Pb4Cd2Se5Te (P-3m1), (10-10) surface, 7.4 Å film by TASK → ionization energy 4.78 eV
SnSeTe (Pnma), (010) surface, 6.0 Å film by MS-B86bl → ionization energy 4.90 eV
WSTe (P63mc), free-standing 2D crystal, 1 ML by PBEsol (remark: doubtful) → ionization energy 4.40 eV
ScPS4, sheet by r2SCAN+rVV10 → ionization energy 6.79 eV